First-principles data

- Sb4GaNAs4 (I-4), on the lattice of In4GaNAs4: r2SCAN density of states within about 0.2 eV of the Fermi energy 0.377 states/eV per atom